First-principles data

r2SCAN on r2SCAN+rVV10 geometries gives a surface Ta atom (bonded to 10 Ta, and to O of the adsorbate; 0.2 Å above the adsorbate-free surface's top heavy atom; one of 2 alike) beside intact adsorbed acetylacetone (enol) on clean Ta(110) (adsorbate coverage of 0.81 per nm²) an atoms-in-molecules (AIM) charge on Ta in the ground state of 0.23 e and a final-state partial charge on Ta from Bader analysis, including the charge of the core hole of -0.46 e.